{"formula": "LiCuIn2Te4", "sg": "I-4", "xc": "r²SCAN", "calculated EP at the smallest direct gap [eV]": 7.86}
{"formula": "NaNd5Se8", "sg": "I-4, tetragonal", "xc": "r²SCAN", "remark": "4f levels left out", "calculated EP at the smallest direct gap [eV]": 0.41}
{"formula": "Al2Si2O7", "sg": "C2/c, monoclinic", "case": "gap: G0W0, wavelength: 308, thickness: 500", "xc": "r²SCAN", "calculated EP at the smallest direct gap [eV]": 0.00}
{"formula": "Ba2GeTe2Se2", "sg": "P21/m, monoclinic", "xc": "r²SCAN", "calculated EP at the smallest direct gap [eV]": 0.39}
{"formula": "CdAlSbS", "sg": "Pca21, orthorhombic", "case": "gap: G0W0, wavelength: 589, thickness: 30", "xc": "r²SCAN", "calculated EP at the smallest direct gap [eV]": 3.89}
{"formula": "Cd2Zn2TeSe3", "sg": "C2, monoclinic", "xc": "r²SCAN", "calculated EP at the smallest direct gap [eV]": 3.76}
{"formula": "strontium yttrium niobate", "sg": "P21/c, monoclinic", "xc": "r²SCAN", "calculated EP at the smallest direct gap [eV]": 0.00}
{"formula": "wolframite-type nickel molybdate", "xc": "r²SCAN+U", "calculated EP at the smallest direct gap [eV]": 0.36, "calculated optical absorption edge minus bandgap [eV]": 0.11, "optical birefringence at 589 nm": 0.304, "refractive index at 589 nm": 2.87}
{"formula": "orthorhombic scandium tungstate", "xc": "r²SCAN", "calculated EP at the smallest direct gap [eV]": 0.21}
{"formula": "Y4Zr3O12", "sg": "P-1, triclinic", "case": "gap: HSE06, wavelength: 589, thickness: 500", "xc": "r²SCAN", "calculated EP at the smallest direct gap [eV]": 0.08}
{"formula": "Zn2Fe7O12", "sg": "I41/amd, tetragonal", "xc": "r²SCAN+U", "calculated EP at the smallest direct gap [eV]": 0.07, "calculated optical absorption edge minus bandgap [eV]": 2.01, "optical birefringence at 589 nm": 0.001, "refractive index at 589 nm": 2.50}
{"formula": "CaAl2Si2-type BaMg2As2", "xc": "r²SCAN", "calculated EP at the smallest direct gap [eV]": 4.15}
{"formula": "ilmenite-type magnesium metastannate", "case": "gap: HSE06, wavelength: 589, thickness: 500", "xc": "r²SCAN", "calculated EP at the smallest direct gap [eV]": 7.73}
{"formula": "LaGaOS2", "sg": "Pbcm, orthorhombic", "xc": "r²SCAN", "calculated EP at the smallest direct gap [eV]": 0.33}
{"formula": "Sr2TmTaO6", "sg": "Imm2, orthorhombic", "case": "gap: G0W0, wavelength: 193, thickness: 500", "xc": "r²SCAN", "remark": "4f levels left out", "calculated EP at the smallest direct gap [eV]": 0.01}
{"formula": "Al2GeS", "sg": "I-42d, tetragonal", "case": "gap: HSE06, wavelength: 589, thickness: 500", "xc": "r²SCAN", "calculated EP at the smallest direct gap [eV]": 0.00}
{"formula": "β-lutetium borate", "case": "gap: HSE06, wavelength: 470, thickness: 500", "xc": "r²SCAN", "calculated EP at the smallest direct gap [eV]": 0.34}
{"formula": "stannite copper zinc germanium sulfide", "sg": "I-42m, tetragonal", "case": "gap: HSE06, wavelength: 589, thickness: 500", "xc": "r²SCAN", "calculated EP at the smallest direct gap [eV]": 1.91}
{"formula": "Rb2LiNbS4", "sg": "Fddd, orthorhombic", "xc": "r²SCAN+rVV10", "calculated EP at the smallest direct gap [eV]": 0.12}
{"formula": "Ba2Fe2As4O11", "sg": "I4/mcm, tetragonal", "case": "gap: HSE06, wavelength: 589, thickness: 500", "xc": "r²SCAN+U", "calculated EP at the smallest direct gap [eV]": 0.00}
{"formula": "BGGSe", "sg": "P1, triclinic", "xc": "r²SCAN", "calculated EP at the smallest direct gap [eV]": 2.96}
{"formula": "ZrSnO4", "sg": "P2/c", "xc": "r²SCAN", "calculated EP at the smallest direct gap [eV]": 0.59}
{"formula": "K3Mo2Br9", "sg": "P63/m, hexagonal", "xc": "r²SCAN+U+rVV10", "calculated EP at the smallest direct gap [eV]": 0.00, "calculated optical absorption edge minus bandgap [eV]": 0.25}
{"formula": "YInSe2", "sg": "R-3m, rhombohedral", "xc": "r²SCAN", "calculated EP at the smallest direct gap [eV]": 0.98}